Calculations on the reaction Cl(g) → Cl(surface) on initially bare Rh(111), after adsorbing 5.4 Cl per nm² (0.75 nm² cell) with rev-vdW-DF2//r2SCAN+rVV10 (remark: r2SCAN+rVV10 missed its lab check; r2SCAN+rVV10's magnetism here may be an artefact) yield a coverage-averaged reaction energy, 0 → this coverage of -3.52 eV.
With HSE06//r2SCAN+rVV10, we obtain for the reaction NH2(surface) + 1/2 F2(g) → F(surface) + 1/2 N2(g) + H2(g) on α-cristobalite SiO2(101) in reconstructed form, with surface NH2, after F substitution of 2.5 NH2 per nm² (surface unit cell of 1.63 nm²) (remark: not checked against measurements; the surface is metastable, as it has a lower form) a coverage-averaged reaction energy, 0 → this coverage of -2.65 eV.
With r2SCAN+rVV10, we obtain for the reaction I(g) → I(surface) on Ru(10-10) surface carrying 6.5 adsorbed iodine atoms per nm², with no termination before adsorption (surface unit cell of 0.92 nm²) (remark: this method missed its lab check; its electronic state is in doubt; r2SCAN+rVV10's magnetism here may be an artefact) a coverage-averaged reaction energy, 0 → this coverage of -3.55 eV.
Calculations on the reaction O(g) → O(surface) on initially clean, unterminated 4H-SiC(11-20) after adsorbing 22.4 nm⁻² of O (surface unit cell of 1.07 nm²) with RPBE//r2SCAN+rVV10 (remark: r2SCAN+rVV10 missed its lab check on metals; a lower structure may exist; a rebuilt layer, which a real surface needn't reach) yield a coverage-averaged reaction energy, 0 → this coverage of -5.95 eV.